Simulation summary

Crystal & Space group & Case & Theory & Remark & Result \\
\hline
HCl/IrAl(110) with mixed Al/Ir termination & - & - & rev-vdW-DF2 & - & adsorbate Cl–H bond length 1.34 Å \\
aqueous-phase Sn–N bond scission by F⁻ in the model cluster Sn(OH)₃-NHSn(OH)₃ for the oxidised surface of tin nitride & - & with 3 extra explicit water molecules and 1 M etchant, route where the new group first attaches to the metal & LC-ωPBE-D3(BJ)/SMD//B3LYP-D4 & this method missed its lab check; the metal has fewer neighbors than in many solids, so may react far more easily than its film; the metal may hold too few waters; ωB97M-V's barriers on metals are below measured ones; forms with a further bridge, which can be much lower, were left out & Δ‡G at 25 °C (greatest increase from the reactants or any preceding local minimum) 73.9 kJ mol⁻¹; log10 of the Eyring rate constant per bond (s⁻¹) at 25 °C and 1 M etchant -0.2 \\
elementary step CH₂N* → CH₂* + N* on the Si-terminated (011) surface of MnP-type RhSi (axes b < a < c) & - & - & r2SCAN+rVV10//rev-vdW-DF2 & not checked against measurements & reaction energy with each species adsorbed separately 0.91 eV \\
2-atom Mo cluster on bare bixbyite In2O3(111) & - & energetically lowest form found, including reactive binding to the surface & r2SCAN+rVV10 & this method missed its lab check; it reacts with the surface, and a lower structure may well be missing & energy per atom to break the cluster up completely into isolated adatoms on the surface 0.32 eV; formation energy per metal atom (reference: bulk metal) 1.43 eV; binding energy per atom relative to free atoms (positive = bound) 4.56 eV \\
gas-phase reaction VCl3(OSiMe3) → VCl3 + OSiMe3 & - & - & CCSD(T)//PBE0-D3(BJ) & not checked against measurements; the program warned about an electronic state & BDE at 298 K 422.7 kJ mol⁻¹ \\
aqueous [Ru(C5H5N)(H2O)5]³⁺ & - & octahedral, doublet, ligand bound by 1 ring N; ligand, in any protonation state: pyridine & ωB97M-V/SMD//B3LYP-D4 with no outer waters & - & q_IAO(Ru) 1.41 e; intrinsic atomic orbital charge on the pyridine ligand 0.34 e; mean IAO charge of the aqua ligands 0.25 e; intrinsic atomic orbital (IAO) charge of the most positive hydrogen 0.459 e; Ru spin population 0.93 \\
bare Mo(110) surface versus the β-Si₃N₄(0001) surface with 6.0 OH per nm² and 6.0 NH per nm² & - & initial uptake of MoCl5 after the inhibitor acetylacetone (enol) (100 Pa; a layer with a one-molecule gap in each cell wherever it stays), at 10 Pa precursor & transition-state theory on r2SCAN+rVV10 (no better than guessing on published processes) & this method missed its lab check on sticking probabilities; first steps on ideal surfaces, not a film's selectivity; the limits are for a further step that takes 1 s or no time; the slab has a lower form; this approach missed its lab check on selectivity; uptake on Mo(110) may be too high; uptake on hydroxylated Si3N4 may be too high & lower limit of log10 of the uptake rate on Mo(110) over that on hydroxylated Si₃N₄ at 250 °C 0.0; log₁₀ of uptake rate on Mo(110) over hydroxylated Si₃N₄ (upper limit, 250 °C) 4.8 \\
monoclinic (P21/c) Hf0.5Zr0.5O2 with Al on 6.25% of the cation sites and compensating vacancies on 1.56% of the O sites & - & clamped to the polar phase's (111) plane at +2% biaxial strain, in its own lowest orientation, one quasi-random Hf15Zr15Al2O63 cell & DFT (PBEsol) & not checked against measurements & orientationally averaged static dielectric constant, clamped cell 21.0; ε⊥ at constant strain (long axis ≈55°, twofold axis ≈55° to the film normal, normal within the obtuse monoclinic angle) 20.4; direction-averaged optical permittivity 5.18; lowest principal static κ at fixed strain 17.4; intermediate principal component of the static permittivity tensor (clamped) 21.5; largest principal static dielectric constant at fixed strain 24.2 \\
Pbcn HfO₂ (100) slab in vacuum (6 cation layers) & - & indexing cell 4.9 × 5.7 × 5.2 Å, biaxial strain: +1.5%, adsorbates: none & one-shot HSE06 on r2SCAN+rVV10 orbitals and geometries & this method missed its lab check; the k-mesh can miss a band edge & mean bulk-based ionization potential (IP) of the top and bottom surfaces 8.86 eV \\
an isolated pair of neutral F and Co atoms & - & lowest electronic state found, classical scattering by the repulsive part of the potential, by centre-of-mass energy & scalar-relativistic LDA & not checked against measurements & cross section for momentum transfer at an energy of 100 eV 2.16 Å²; cross section for momentum transfer at an energy of 300 eV 1.25 Å²; cross section for momentum transfer at an energy of 1000 eV 0.622 Å²; cross section for momentum transfer at an energy of 3000 eV 0.283 Å² \\
alpha-Al2O3 & R-3c & interstitial Be, in the lowest form on its migration path & r2SCAN meta-GGA & not checked against measurements & lowest principal value of the elastic dipole tensor for q = +2, EF = E_VBM (positive = expansive) -3.6 eV; middle eigenvalue of the elastic dipole tensor, charge state +2, EF at the valence band maximum (positive for lattice expansion) -3.6 eV; largest eigenvalue of the defect force-dipole tensor at charge +2, with the Fermi level at the valence band edge (positive when the defect expands the lattice) 29.4 eV \\
gaseous Ge(NHMe)4 & - & name: tetrakis(methylamino)germane & ωB97M-V without VV10//ωB97X-D3(BJ) & not checked against measurements & mean static electronic polarizability ⟨α⟩ 16.9 Å^3 \\